Simulation summary

Compound & Symmetry & Theory & Remark & Result \\
\hline
Ra3As2S8 & P-3m1, No. 164 & r2SCAN+rVV10 & - & calculated lowest direct bandgap 1.59 eV; calculated band gap including spin-orbit coupling 1.59 eV \\
VIrGe & F-43m, No. 216 & HSE06 & - & calculated lowest direct bandgap 1.89 eV; calculated band gap including spin-orbit coupling 1.19 eV; calculated direct band gap with SOC 1.72 eV \\
Yb2Te4SO14 & P-1, No. 2 & HSE06 & - & calculated lowest direct bandgap 3.81 eV \\
Ca2Fe(BO3)2 & P-1 & HSE06 & - & calculated lowest direct bandgap 3.92 eV \\
K(UO2)2(C2O4)2(OH)·2H2O & P21/m, No. 11 & r2SCAN+U & - & calculated lowest direct bandgap 2.80 eV; calculated band gap including spin-orbit coupling 2.45 eV; calculated direct band gap with SOC 2.45 eV \\
ilmenite-type nickel titanium oxide & - & HSE06 & - & calculated lowest direct bandgap 4.29 eV \\
Sr3CaO4 & Pm-3m, No. 221 & GW (G0W0 from r2SCAN) & - & calculated lowest direct bandgap 5.80 eV; quasiparticle renormalization factor Z at the VBM 0.77; quasiparticle weight at the conduction band minimum 0.85; calculated band gap including spin-orbit coupling 5.78 eV; calculated direct band gap with SOC 5.78 eV \\
Mg2CoCr3S8 & R-3m, No. 166 & HSE06 & - & calculated lowest direct bandgap 2.26 eV \\
CaMgTe2 & R-3m, No. 166 & HSE06 & - & calculated lowest direct bandgap 3.24 eV; calculated band gap including spin-orbit coupling 2.10 eV; calculated direct band gap with SOC 2.96 eV \\
HgCdS2 & R3m, No. 160 & HSE06 & - & calculated lowest direct bandgap 1.12 eV; calculated band gap including spin-orbit coupling 1.10 eV; calculated direct band gap with SOC 1.10 eV \\
NaTb(SO4)2·H2O & P3121, No. 152 & r2SCAN & 4f levels left out & calculated lowest direct bandgap 6.68 eV \\
Cs4UGe8O20 & P21/c, No. 14 & HSE06 & - & calculated lowest direct bandgap 2.40 eV \\
FeIrBr6 & P-31c, No. 163 & HSE06 & - & calculated lowest direct bandgap 1.92 eV; calculated band gap including spin-orbit coupling 1.73 eV \\
indium orthoarsenate & I41/amd, No. 141 & r2SCAN & - & calculated lowest direct bandgap 2.69 eV \\
cupric phosphate & P-1, No. 2 & HSE06 & - & calculated lowest direct bandgap 3.80 eV \\
RbCrReO6 & C2, No. 5 & HSE06 & - & calculated lowest direct bandgap 2.60 eV; calculated band gap including spin-orbit coupling 2.58 eV \\